Formula & Space group & Theory & Result \\
\hline
BiSbO4 & P21/c, No. 14 & r2SCAN meta-GGA & effective hole mass 5° away from the [101] direction 0.74 m_e; m_h* along b 0.94 m_e; effective hole mass 3° away from the [10−1] direction 5.8 m_e \\
Y6SbP3S2 & C2/m & r2SCAN meta-GGA & electron occupation of the 4d subshell per yttrium atom 2.0; electron occupation of the 5s subshell per antimony atom 1.5; occupied Sb 5s band center relative to the Fermi level -9.70 eV; electron occupation of the 5p subshell per antimony atom 3.8; occupied Sb 5p band center relative to the Fermi level -2.70 eV; electron occupation of the 3p subshell per phosphorus atom 4.0 \\
Ca2AgGa2 & P4/mbm, No. 127 & r2SCAN meta-GGA & mean Bader charge on calcium atoms 1.34 e; mean Bader charge on silver atoms -0.81 e; mean Bader charge on gallium atoms -0.93 e \\
CuZn6Ga & P4/mmm, No. 123 & r2SCAN meta-GGA & cell volume per atom 14.1 Å3/atom \\